Compound & Symmetry & Case & Theory & Remark & Result \\
\hline
Sn2Ge3Se4Te & No. 8 & - & r2SCAN+SOC & doubtful & hole effective mass (harmonic mean over directions) 0.316 m_e \\
SnPS3 & No. 148 & isolated sheet, 3 layers & rev-vdW-DF2 & - & hole effective mass (harmonic mean over directions) 0.564 m_e \\
MgZnHg2STe3 & Amm2 & - & hybrid DFT (HSE06) & - & hole effective mass (harmonic mean over directions) 0.177 m_e; alloy formation enthalpy from the Amm2 parent compounds MgZn3STe3 and MgHg3STe3 13.23 meV/atom \\
La3BiIn4O12 & No. 6 & - & DFT (PBEsol) & - & hole effective mass (harmonic mean over directions) 2.604 m_e; alloy formation enthalpy from the Pnma parent compounds BiInO3 and LaInO3 1.651 meV/atom \\
Sr2CaSe3 & No. 63 & - & DFT (r2SCAN) & - & hole effective mass (harmonic mean over directions) 0.403 m_e; alloy formation enthalpy from the P63/mmc parent compounds CaSe and SrSe 11.09 meV/atom \\
MgHgZn2Te3Se & No. 8 & - & DFT (r2SCAN) & - & hole effective mass (harmonic mean over directions) 0.265 m_e; alloy formation enthalpy from the I-42m parent compounds MgHgZn2Se4 and MgHgZn2Te4 8.591 meV/atom \\
Ag2HgSI2 & No. 36 & - & MGGAC & - & hole effective mass (harmonic mean over directions) 2.352 m_e \\
Rb3Na2AuSb2 & No. 166 & - & r2SCAN+D4 & - & hole effective mass (harmonic mean over directions) 0.546 m_e \\
KRb3Li4Te4 & No. 107 & - & AK13 & doubtful & hole effective mass (harmonic mean over directions) 1.262 m_e \\
Ba4C2N4Br2ICl & No. 1 & - & TM & doubtful & hole effective mass (harmonic mean over directions) 3.488 m_e \\
Li2SrAsH & No. 63 & - & DFT (r2SCAN) & - & hole effective mass (harmonic mean over directions) 0.404 m_e; G_VRH 30.46 GPa; Hill Young's modulus EH 72.59 GPa; VRH Poisson's ratio 0.192; longitudinal sound velocity vl (polycrystalline) 4.842 km s⁻¹; shear sound speed (polycrystalline) 2.991 km s⁻¹ \\
MgBi2Te4 & No. 166 & - & DFT (LDA) & - & hole effective mass (harmonic mean over directions) 0.367 m_e \\